Simulation summary

tetragonal MgHfPtZn (space group P4_2/mmc, No. 131) was studied in PET-OMAD-S (machine-learned potential), where its incompressibility equals 129 GPa.

Mn2Fe2Co3 (space group Cm) was studied in DFT (r2SCAN) (remark: doubtful), where its average volume per atom equals 12.1 Å³/atom.

Ti2CN (space group P-3m1) (P-3m1 order with 100% unlike pairs) was studied in DFT (r2SCAN), where its mean density of states in a window of roughly ±0.4 eV centred on E_F equals 0.372 states/eV per atom and its energy difference ΔE with respect to the P-3m1 arrangement having 33% dissimilar-atom pairs equals 8.673 meV/atom.

TlGeTe3 (space group P21/m) was studied in PET-OMat-S (machine-learned potential), where its frequency of the lowest Γ-point optical mode (negative values denote imaginary frequencies) equals -28.02 cm⁻¹.

Within DD-RSH-CAM, AgHgPS2O2 (space group C2) is found to have a calculated VBM–CBM gap of 3.33 eV.

Within DFT (r2SCAN), monoclinic IrSn (space group P2_1/c, No. 14) (remark: doubtful: the average over energy may be far from the value at the Fermi level itself, and can even change the other way) is found to have a mean density of states in a window of roughly ±0.4 eV centred on E_F of 0.207 states/eV per atom.

Within MVS, tetragonal Ag2NiAu (space group P4/mmm, No. 123) (4.5 GPa) is found to have a ⟨v_F⟩ of 5.093 10⁵ m/s.

Within DFT (r2SCAN), trigonal V4Mo3Ir2 (space group P-3m1, No. 164) (8 GPa) is found to have an average volume per atom of 13.8 Å³/atom.

monoclinic Cs2Hg2Te3 (space group C2/m, No. 12) ([100]–[010] shear strain: +3%) was studied in HSE03, where its calculated E_g (direct) equals 0.806 eV.

Within DSH, rhombohedral InBN2 (space group R3m, No. 160) is found to have a calculated E_g (direct) of 2.076 eV.

orthorhombic MnFe2Pb3 (space group Cmmm, No. 65) was studied in PBEsol+DMFT, where its calculated VBM–CBM gap equals 0.00 eV.

Within PET-OMat-S (machine-learned potential), monoclinic Ba2SbGeAs (space group P2_1/m, No. 11) is found to have an incompressibility of 25 GPa.

monoclinic C4H16Cl4FeN2 (space group P2_1/c, No. 14) (1.5 GPa) was studied in rVV10, where its largest local spin magnetic moment μ_spin equals 3.346 Bohr magnetons.

tetragonal RbBe4As3 (space group P4/mmm, No. 123) was studied in DFT (PBEsol), where its directional harmonic mean hole mass ⟨1/m_h*⟩⁻¹ equals 0.247 m0, its polycrystalline shear modulus in the Voigt-Reuss-Hill approximation equals 33.54 GPa, its E_Hill equals 81.75 GPa, its elastic stiffness constant C11 equals 137.1 GPa and its elastic stiffness constant C12 equals 6.74 GPa.

rhombohedral Pb2ScBiO6 (space group R-3, No. 148) (+1.5% axial strain in the [0001] direction) was studied in DFT (PBEsol), where its average volume per atom equals 14.2 Å³/atom.

hexagonal Li3Sb (space group P63/mmc) (+1.2% biaxial strain in the (0001) plane) was studied in DFT (PBEsol) (remark: without LO-TO splitting), where its top zone-centre optical mode equals 424 cm⁻¹.

Within r²SCANh, Sr2ZrTiN4 (space group P4mm) is found to have a calculated E_g (direct) of 1.940 eV.

W2Mo2SeTe7 (space group P3m1) (-1% uniaxial strain along [1-100]) was studied in r²SCAN+rVV10, where its lattice parameter a equals 3.491 Å, its lattice constant c equals 28.23 Å, its density equals 8.488 g/cm3, its ⟨d_NN⟩ equals 2.688 Å, its shortest center-to-vertex distance in the Se coordination polyhedron equals 2.562 Å and its d_max from Se to its first coordination shell equals 2.570 Å.

Within MACE-MPA-0 (machine-learned potential), orthorhombic ordered Hf0.5Zr0.5Ag2 (space group Immm, No. 71) is found to have an average volume per atom of 19.2 Å³/atom.

palmierite-type Ba3Nb2O8 (space group R-3m) was studied in PBEsol0, where its calculated VBM–CBM gap equals 6.73 eV.

Within WC, cubic Sc4SnTe3 (space group Pm-3m, No. 221) (constrained to the Sc4GeTe3 lattice) is found to have a mean density of states in a window of roughly ±0.2 eV centred on E_F of 0.455 states/eV per atom.

triclinic V2AgO6 (space group P-1, No. 2) (8 GPa) was studied in DFT (PBEsol), where its lattice parameter a equals 3.548 Å, its b-axis length equals 4.909 Å, its lattice constant c equals 6.425 Å, its density equals 5.287 g/cm3, its ⟨d_NN⟩ equals 1.758 Å and its shortest center-to-vertex distance in the O coordination polyhedron equals 1.670 Å.

Within PET-OMat-S (machine-learned potential), monoclinic Os3Pd4 (space group C2/m, No. 12) is found to have an average volume per atom of 14.9 Å³/atom.

Within DFT (PBEsol), trigonal Hf3O (space group P-31c, No. 163) is found to have a calculated VBM–CBM gap of 0.00 eV.

cubic magnesium orthogermanate (space group Fd-3m, No. 227) (2.5 GPa) was studied in DFT (PBEsol) (remark: doubtful), where its directional harmonic mean hole mass ⟨1/m_h*⟩⁻¹ equals 0.899 m0.

monoclinic Ag2CdSiSe2Te2 (space group C2, No. 5) was studied in DFT (r2SCAN), where its calculated VBM–CBM gap equals 0.76 eV.

Within hybrid DFT (HSE06), trigonal MgCd3Zn2Te6 (space group P3m1, No. 156) is found to have an average volume per atom of 32.9 Å³/atom.

Within DFT (r2SCAN), rhombohedral Mo2V2C3 (space group R3m, No. 160) (12 GPa) is found to have a relative volume change of -3.700 %.

Within MEAM (force field), MnCo4Fe4 (space group I4/mmm) is found to have an average volume per atom of 11.5 Å³/atom.

Within DFT (PBEsol), MnN2Se2 (space group P-3m1) (+3% biaxial strain in the (0001) plane, other dimensions held) is found to have a magnetic moment of 0.60 Bohr magnetons per atom.

Within hybrid DFT (HSE06), trigonal ordered Sn0.5Si0.375Ge0.125 (space group P3m1, No. 156) (ε_biax = -1.5% in the (0001) plane) is found to have a strain along the (0001) plane normal of 0.583 %.

Within PET-OMAD-S (machine-learned potential), tetragonal Sn2Hg2SeTe3 (space group I4/mmm, No. 139) (remark: without LO-TO splitting) is found to have a top zone-centre optical mode of 117 cm⁻¹.